GGA-PBEsol predicts that CsTlCl3 [Fm-3m] has a computed smallest direct gap of 1.540 eV.
HSE06@PBE gives a nanosheet of ordered Hf0.5Zr0.5Se2 an ionization potential of 5.9 eV.